Calculated properties

Formula  System  Method  Remark  A<sub>iso</sub>(⁶⁷Zn) [MHz]  Principal value of A(⁶⁷Zn) with the smallest magnitude [MHz]  Intermediate-magnitude principal value of the ⁶⁷Zn hyperfine tensor [MHz]  ⁶⁷Zn HFC tensor principal value of greatest magnitude [MHz]
low-density a-InGaZnO<sub>4</sub> (ρ = 5.24 g/cm³)  Zn atom (neighbours O at 1.92, 2.01 and 2.10 Å; H at 1.74 Å; nearest metal Zn at 2.91 Å; 1.74 Å from the defect) at an O vacancy holding one H (charge 0; as H on metal; the missing O was bonded to 2 In and 2 Zn; nearest metals In at 1.8 Å, In at 2.2 Å, Zn at 2.3 Å, Zn at 2.5 Å and Ga at 4.0 Å)  r²SCAN  not checked against measurements; a learned potential made the glass; the isotropic part lacks core polarization; this form is never the stable one in HSE06  38.2  34.7  35.7  44.3
amorphous Ga-Zn oxide (Ga:Zn = 1:2)  Zn atom (neighbours O at 1.87, 1.94 and 1.95 Å; nearest metal Zn at 2.98 Å; 2.09 Å from the defect) at an O vacancy (charge +1; the missing O was bonded to 1 Ga and 3 Zn; nearest metals Ga at 2.0 Å, Zn at 2.1 Å, Zn at 2.3 Å, Zn at 2.4 Å and Zn at 3.5 Å)  HSE06 on r2SCAN geometries  not checked against measurements; a learned potential made the glass; the isotropic part lacks core polarization; this form is never the stable one in HSE06  42.3  37.3  40.1  49.5
amorphous In-Ga-Zn-O (In:Ga:Zn = 1:3:6)  Zn atom (neighbours O at 1.97, 2.00, 2.05, 2.08 and 2.15 Å; nearest metal Zn at 2.78 Å; 4.03 Å from the defect) at interstitial H (charge 0; as H on metal; nearest metals Zn at 1.7 Å, Zn at 1.7 Å, Zn at 2.6 Å, Zn at 3.3 Å and Ga at 3.4 Å)  LAK on r2SCAN geometries  a learned potential made the glass; the structure isn't a minimum in HSE06; the isotropic part lacks core polarization; this form is never the stable one in HSE06  -17.1  -15.4  -15.8  -20.2
non-crystalline Ga-Zn oxide of metal composition Ga:Zn = 1:5  Zn atom (neighbours O at 1.91, 1.94, 1.97 and 2.02 Å; nearest metal Zn at 2.97 Å; 3.43 Å from the defect) at an O vacancy (charge +1; the missing O was bonded to 2 Ga and 1 Zn; nearest metals Ga at 1.6 Å, Zn at 1.8 Å, Ga at 2.1 Å, Zn at 3.4 Å and Zn at 3.4 Å)  LAK on r2SCAN geometries  not checked against measurements; a learned potential made the glass; the isotropic part lacks core polarization; this form is never the stable one in HSE06  -9.7  -9.5  -9.6  -10.0